r²SCAN+rVV10 predicts that the CF2 adsorption complex on clean Pt(111) (intact molecule, surface coverage 0.94 nm^-2) has a shortest C_ads–Pt_surf bond distance of 2.03 Å and a largest C-F bond length change, adsorbed minus free molecule of 0.036 Å.